DFT results

Hf1 Pd1 Si1(001) slab (Pnma, no. 62), t_film = 7.6 Å
functional: PET-MAD-S 1.6 (machine-learned potential)
surface energy per unit area: 2.54 J/m2

Ag1 Al1(11-20) slab (R-3m, no. 166), t_film = 10.4 Å
functional: DFT (LDA)
remark: doubtful: it includes the strain energy of another functional's geometry
surface energy per unit area: 1.14 J/m2

Al2 Cu1(11-20) slab (P-3m1, no. 164), t_film = 4.3 Å
functional: PET-OMat-S (machine-learned potential)
surface energy per unit area: 1.16 J/m2

Li6 Na1 Sc1(10-10) slab (R-3m, no. 166), t_film = 5.8 Å
functional: RPBE
remark: doubtful: it includes the strain energy of another functional's geometry
surface energy per unit area: 0.43 J/m2

As1 Co2 Sb1 Se2(001) slab (P21, no. 4), t_film = 17.4 Å
functional: DFT-PBEsol
surface energy per unit area: 1.06 J/m2

Ga2 N1 P1(11-20) slab (P3m1, no. 156), t_film = 7.1 Å
functional: PET-OMAD-S (machine-learned potential)
surface energy per unit area: 0.46 J/m2

ordered Mg0.5Zn0.5O(11-20) slab (P3m1, no. 156), t_film = 8.2 Å
functional: DFT-PBEsol
surface energy per unit area: 1.25 J/m2

Re2 W5(110) slab (C2/m, no. 12), t_film = 8.6 Å
functional: PET-OMat-S (machine-learned potential)
surface energy per unit area: 3.20 J/m2